According to DFT-r2SCAN, a Cr3Ru/amorphous ZrO2 stack (remark: a learned potential made the glass) has a vacuum work function of the separated metal slab of 4.15 eV and a work per unit area to separate the interface without relaxation of 3.04 J/m2.

According to r²SCAN+rVV10 with HSE06 band edges, MgCl2/PtTe2 bilayer has a conduction band offset ΔEc (positive if lower in PtTe2) of 2.10 eV.

According to r²SCAN+rVV10, cubic ScAl3(110) on hexagonal Pt2Ge(10-10), fit 4 has a W_sep of 4.13 J/m2, a shortest film–substrate distance of 2.41 Å and a junction contact potential of -1.51 eV.

At the r²SCAN+rVV10 level, P63/mmc BN(0001) on P-3m1 SnSe2(0001) shows a W_sep of 0.298 J/m2, a shortest film–substrate distance of 3.40 Å and an interfacial dipole energy of -0.247 eV.

At the r²SCAN+rVV10 level, Cmcm NiB(010) on Fm-3m PaN(111) shows a W_sep of 3.73 J/m2, a shortest film–substrate distance of 2.75 Å and a junction contact potential of 1.90 eV.

At the DFT-r2SCAN level, ScO2 (C2/m) shows a ΔEf of -3.14 eV/atom.

At the DFT-r2SCAN level, a TiY/amorphous HfO2 stack (remark: a learned potential made the glass) shows a vacuum work function of the separated metal slab of 3.01 eV and a work per unit area to separate the interface without relaxation of 3.87 J/m2.

At the r²SCAN+rVV10 with HSE06 band edges level, orthorhombic GeS(100) with a hexagonal InGaO3(0001) overlayer shows a valence band offset ΔEv (positive if lower in GeS) of -3.35 eV and a conduction band offset ΔEc (positive if lower in GeS) of -1.74 eV.